Computed values

[r2SCAN] Ga-Al compound Ga2Al5 (C2/c): unscreened plasma energy of free electrons = 10.25 eV, least unscreened plasma energy over polarisations = 9.85 eV, lowest plasmon = 15.02 eV, plasmonic quality −ε1/ε2 at 633 nm = 2.5, sunlight absorbed by an opaque piece = 8 %, daylight through a 10 nm film = 7 %
[r2SCAN] Fe5Si (iron silicide) (P4/mmm): unscreened plasma energy of free electrons = 4.63 eV, least unscreened plasma energy over polarisations = 4.32 eV, lowest plasmon = 18.28 eV, plasmonic quality −ε1/ε2 at 633 nm = 0.21, sunlight absorbed by an opaque piece = 39 %, daylight through a 10 nm film = 24 %
[r2SCAN] Mn-Pt-In compound MnPt6In (Fm-3m): unscreened plasma energy of free electrons = 4.85 eV, plasmonic quality −ε1/ε2 at 633 nm = 0.11, sunlight absorbed by an opaque piece = 35 %, daylight through a 10 nm film = 13 %, mean interband ε2 from 800 to 2500 nm = 44
[r2SCAN+rVV10] Ba-Sr-Pd-Cu compound BaSrPdCu (R3m): unscreened plasma energy of free electrons = 3.58 eV, least unscreened plasma energy over polarisations = 3.23 eV, lowest plasmon = 6.35 eV, plasmonic quality −ε1/ε2 at 633 nm = 0.20, sunlight absorbed by an opaque piece = 48 %, daylight through a 10 nm film = 47 %
[r2SCAN] Mg-Cu-In compound MgCu4In (F-43m): unscreened plasma energy of free electrons = 6.89 eV, lowest plasmon = 12.28 eV, plasmonic quality −ε1/ε2 at 633 nm = 0.05, sunlight absorbed by an opaque piece = 30 %, daylight through a 10 nm film = 18 %, mean interband ε2 from 800 to 2500 nm = 22
[r2SCAN] Ac-Mg-Pt compound AcMg2Pt (Cmcm): unscreened plasma energy of free electrons = 3.42 eV, least unscreened plasma energy over polarisations = 2.35 eV, lowest plasmon = 10.06 eV, plasmonic quality −ε1/ε2 at 633 nm = 0.15, sunlight absorbed by an opaque piece = 39 %, daylight through a 10 nm film = 23 %
[r2SCAN] Mg-Ag-Au compound MgAg2Au3 (Cmmm): unscreened plasma energy of free electrons = 7.52 eV, least unscreened plasma energy over polarisations = 7.39 eV, plasmonic quality −ε1/ε2 at 633 nm = 2.2, sunlight absorbed by an opaque piece = 17 %, daylight through a 10 nm film = 40 %, width of hyperbolic range = 0.00 eV
[r2SCAN] La-Mg-Au-Sn compound La2MgAu3Sn4 (P-4m2): unscreened plasma energy of free electrons = 3.77 eV, least unscreened plasma energy over polarisations = 1.78 eV, lowest plasmon = 12.54 eV, sunlight absorbed by an opaque piece = 43 %, daylight through a 10 nm film = 21 %, width of hyperbolic range = 0.03 eV
[r2SCAN] SrNbO3 (strontium niobium oxide) (P4/mbm): unscreened plasma energy of free electrons = 4.74 eV, least unscreened plasma energy over polarisations = 4.68 eV, lowest plasmon = 2.22 eV, width of clear window above plasmon = 2.71 eV, plasmonic quality −ε1/ε2 at 633 nm = 4.6, sunlight absorbed by an opaque piece = 35 %
[r2SCAN] Cu-Au-Ga compound CuAuGa (I4mm): unscreened plasma energy of free electrons = 8.04 eV, least unscreened plasma energy over polarisations = 7.71 eV, lowest plasmon = 11.65 eV, plasmonic quality −ε1/ε2 at 633 nm = 1.8, sunlight absorbed by an opaque piece = 25 %, daylight through a 10 nm film = 38 %
[r2SCAN] Sr-In-Sn compound Sr2In3Sn2 (C2/m): unscreened plasma energy of free electrons = 3.74 eV, least unscreened plasma energy over polarisations = 2.19 eV, lowest plasmon = 11.26 eV, sunlight absorbed by an opaque piece = 39 %, daylight through a 10 nm film = 18 %, width of hyperbolic range = 0.00 eV
[r2SCAN] ZrZn4 (Fm-3m): unscreened plasma energy of free electrons = 2.37 eV, lowest plasmon = 14.77 eV, sunlight absorbed by an opaque piece = 44 %, daylight through a 10 nm film = 22 %, mean interband ε2 from 800 to 2500 nm = 41